{"formula": "SnPb2SeTe2", "sg": "P1", "case": "Sn(Te)^{×} (site 1 of 4), calculated in a cell of 24 atoms", "xc": "HSE06", "calculated occupied-unoccupied gap [eV]": 0.000}
{"formula": "PdCoV2", "sg": "P4/mmm", "xc": "HSE06", "DOS near EF (about ±0.2 eV) [states/eV per atom]": 0.692, "average Fermi velocity [10⁵ m/s]": 4.773}
{"formula": "BiRuSb", "sg": "P2_1/c", "xc": "MACE-MPA-0 (machine-learned potential)", "volume per atom [Å^3/atom]": 23.3}
{"formula": "(100)-oriented CuPdHf surface", "sg": "I4mm", "case": "8.4 Å slab", "xc": "HSE06", "DOS near EF (about ±0.2 eV) [states/eV per atom]": 0.541}
{"formula": "Na2CsSbSe4", "sg": "I-42m", "xc": "HLE16", "calculated occupied-unoccupied gap [eV]": 1.909}
{"formula": "CdHg2SeTe2", "sg": "Cmc21", "case": "(010) surface, 7.8 Å film", "xc": "r2SCAN", "IP [eV]": 5.37}
{"formula": "GaInZnSe2Te2", "sg": "C2", "xc": "HSE06", "volume per atom [Å^3/atom]": 29.6}
{"formula": "(100)-oriented Ag2MgSiS4 surface", "sg": "I-42m", "case": "11.0 Å slab", "xc": "PBEsol", "calculated Eg [eV]": 1.57}